Computed values

compound & symmetry & system & method & remark & substitution energy E$_{sub}$ [eV] \\
\hline
NaIBr$_{2}$ & P6$_{3}$/mmc & Te$_\text{Br}$, 1/16 substitution & DFT (r2SCAN) & - & 1.78 \\
Ga6Al2N5P3 & Cm & As substituting for P (site 3 of 3), 1 in 6 & DFT (PBEsol) & - & 0.75 \\
Al7P2As3Sb2 & R3m & C substituting for P (site 2 of 2), 1 in 8 & optPBE-vdW & doubtful: it includes the strain energy of another functional's geometry & 2.15 \\
L12 AuCu$_{3}$ & - & In$_\text{Au}$, 1/8 substitution & r²SCAN+SOC & doubtful & 0.43 \\